DFT results

r2SCAN+U+rVV10 predicts that Ba1 Cl6 Cr1 Cs1 (P312, trigonal) has a local magnetic moment on Cr of 2.75 Bohr magnetons. r²SCAN predicts that V6GaAs (Pm-3) has a local magnetic moment on V of 0.14 Bohr magnetons. r2SCAN+U predicts that RbVF4·2H2O (C2/c, monoclinic) has a local magnetic moment on V of 1.52 Bohr magnetons. r²SCAN gives CrPSe (P213) a local magnetic moment on Cr of 2.85 Bohr magnetons, a local magnetic moment on P of -0.13 Bohr magnetons and a local magnetic moment on Se of -0.05 Bohr magnetons.